HSEsol predicts that trigonal ZrGe2O6 in P-31m has a theoretical least direct gap of 5.57 eV, a theoretical band gap with spin-orbit coupling of 5.38 eV, a density of 6.02 g/cm³ and an energy above competing phases of 40 meV/atom.
r²SCAN+rVV10 gives (CH7N4)(C3H2O5N5) in P-1 an energy of formation of -0.3 eV/atom.
r2SCAN predicts that orthorhombic HfGaGe(010) surface in Cmcm has an adsorption energy of O by r2SCAN of -0.373 eV.
r2SCAN gives monoclinic Fe6Ga2Al(001) surface in C2/m (slab: large) an adsorption energy of F by r2SCAN of -1.269 eV.
HSE06 predicts that tetragonal Sr4CdO5 in I4/m has a theoretical band gap of 3.7 eV.
r2SCAN gives triclinic PbPt7(SO4)8(101) surface in P-1 (remark: perhaps lowered by a distortion) a surface energy of 0.6 J/m2.
r²SCANh predicts that SrAg8Cd15Al8S32 in I-4 has a net moment of 0.0 μB/atom.
rev-vdW-DF2 predicts that monoclinic ZrTe2S(10-1) surface in P2_1/m (remark: perhaps lowered by a distortion) has a surface energy of 0.2 J/m2.
r²SCAN, against HSE06's band edges gives a selenium interstitial defect (Se_i) in monoclinic Cu2Al2TeS3 in C2 a defect's donor level, below the conduction-band bottom of 1.85 eV and a defect's deepest level, from the nearer band edge of 0.53 eV.
r²SCANh predicts that hexagonal Ti2SiN in P6_3/mmc has a theoretical band gap of 0.0 eV.
r2SCAN gives PaFeAl in P-62m a root-mean-square Fermi velocity of 2.20 10⁵ m/s, a plasma frequency along a of 2.21 eV, a plasma frequency along b of 2.21 eV and a plasma frequency along c of 3.14 eV.
r2SCAN predicts that CsNbF6 in R-3 has an energy of formation of -3.4 eV/atom.
RPBE gives cubic Ni2Zn3Si(100) surface in Fd-3m an adsorption energy of CO by RPBE of -1.11 eV.
r2SCAN gives YGe2 in Cmcm a volume of 21 Å³/atom.
r²SCAN+rVV10 predicts that tetragonal MgGa2SnAs4(103) surface in I-42m has a surface energy of 0.8 J/m2.
r²SCAN+rVV10 predicts that tetragonal Sm2BiO2 in I4/mmm (remark: 4f levels left out) has a theoretical band gap of 0.0 eV.